[HSE06] monoclinic Au2SiSe3 (Cc, No. 9): calculated lowest direct bandgap = 1.957 eV, directional harmonic mean hole mass ⟨1/mh*⟩⁻¹ = 0.580 m₀
[r2SCAN] tetragonal Hf4Cu3 (I4/mmm, No. 139): atomic volume = 17.4 Å³/atom
[LDA] PdNi2 (P-3m1): near-Fermi-level density of states (DOS, window half-width ≈ 0.2 eV) = 1.663 states/eV per atom, average Fermi velocity = 2.599 10⁵ m/s, spin polarization near the Fermi level = -74.97 %, maximum site-projected spin moment = 0.724 μ_B, orbital moment of the most magnetic element = 0.064 μ_B
[r2SCAN+D3(BJ)] Ga2SSeTe (Pm) (remark: doubtful): directional harmonic mean hole mass ⟨1/mh*⟩⁻¹ = 0.444 m₀
[r2SCAN+D3(BJ)] monoclinic copper gallium telluride (Pm, No. 6), +1.6% biaxial strain in the (001) plane, other dimensions held: ⟨dNN⟩ = 2.643 Å, shortest center-to-vertex distance in the Ga coordination polyhedron = 2.639 Å, largest Ga–ligand distance in the first coordination shell = 2.721 Å
[PBEsol] orthorhombic MgLi2SiS4 (Aem2, No. 39): atomic volume = 20.2 Å³/atom
[PET-MAD-S 1.6 (machine-learned potential)] Pd8SbP2 (C2/m), -0.75% biaxial strain in the (100) plane: atomic volume = 15.3 Å³/atom
[HSE06] monoclinic zinc tantalate (C2, No. 5), -1.2% biaxial strain in the (001) plane: calculated lowest direct bandgap = 5.752 eV [experimental value: unstrained ZnTa2O6 (Pbcn): band gap 4.36 eV]
[BEEF-vdW] tetragonal vanadyl phosphate (P4/nmm, No. 129), started as P4/nmm: Voigt–Reuss–Hill shear modulus = 31.09 GPa, Young's modulus E in the Hill approximation = 78.18 GPa, C11 = 241.7 GPa, C12 = 83.66 GPa, C13 = 12.07 GPa
[MACE-MPA-0 (machine-learned potential)] NbPt3 (I4/mmm): ΔHf = -0.66 eV/atom
[sX-LDA] monoclinic C2I4O2Pt2 (C2/c, No. 15), +1.6% biaxial strain in the (010) plane: calculated lowest direct bandgap = 2.132 eV
[r2SCAN] Li2Ga2S3Te (C2): Voigt–Reuss–Hill shear modulus = 21.00 GPa, Young's modulus E in the Hill approximation = 54.02 GPa, Poisson's ratio (Voigt–Reuss–Hill average) = 0.286, speed of sound (longitudinal, polycrystalline) = 4.473 km s⁻¹, isotropic aggregate VS = 2.448 km s⁻¹
[MN12-L] orthorhombic MgZn3Se2Te2 (Cmm2, No. 35): calculated E_gap = 1.41 eV
[PBEsol] trigonal InAl2 (P-3m1, No. 164), -2% biaxial strain in the (0001) plane: lowest zone-center optical phonon frequency (negative if imaginary) = 40.27 cm⁻¹
[r2SCAN+D3(BJ)-ATM] tetragonal Cs2K3AuO2Te (P-4m2, No. 115) (remark: doubtful): directional harmonic mean hole mass ⟨1/mh*⟩⁻¹ = 1.787 m₀
[SCAN] trigonal Mg2HgBeTe4 (P3m1, No. 156): atomic volume = 31.0 Å³/atom
[HSE06] FeZn2InN (P4/mmm) (remark: not the ground state; doubtful): lowest zone-center optical phonon frequency (negative if imaginary) = 28.90 cm⁻¹
[r2SCAN] tetragonal FeNiAl2 (P4/mmm, No. 123): near-Fermi-level density of states (DOS, window half-width ≈ 0.2 eV) = 0.470 states/eV per atom, average Fermi velocity = 3.456 10⁵ m/s
[CHGNet 0.3.0 (machine-learned potential)] MgFe2TaO6 (R3) (remark: not the ground state): Voigt–Reuss–Hill shear modulus = 42.52 GPa, Young's modulus E in the Hill approximation = 114.4 GPa, C11 = 203.4 GPa, C12 = 116.3 GPa, C13 = 80.63 GPa, C33 = 162.8 GPa
[AM05] cubic Ag2IrBr6 (Fm-3m, No. 225): ΔHf = -0.03 eV/atom
[MACE-MPA-0 (machine-learned potential)] orthorhombic Be2Cd3Se4Te (Imm2, No. 44): Voigt–Reuss–Hill shear modulus = 19.74 GPa, Young's modulus E in the Hill approximation = 52.57 GPa, Poisson's ratio (Voigt–Reuss–Hill average) = 0.332, speed of sound (longitudinal, polycrystalline) = 3.880 km s⁻¹, isotropic aggregate VS = 1.947 km s⁻¹, θD from elastic constants = 221.0 K
[r2SCAN] tetragonal SrMg2InGe (I4mm, No. 107): ΔHf = -0.47 eV/atom
[r2SCAN+D3(BJ)] orthorhombic ordered Mg0.5Cd0.5Se (Amm2, No. 38), on the lattice of MgCdTe2: directional harmonic mean hole mass ⟨1/mh*⟩⁻¹ = 1.657 m₀
[r2SCAN+D3(BJ)] C2F6Hg2O6Se2 (P-1), at 1.5 GPa: electron effective mass m* = 1.03 m₀